Compound  Space group  Functional  Energy separation of the spin-split valence bands [meV]  Conduction-band spin splitting Δc [meV]
La₂OS₂  Cmc2₁, No. 36  r2SCAN with spin–orbit coupling  37  0.00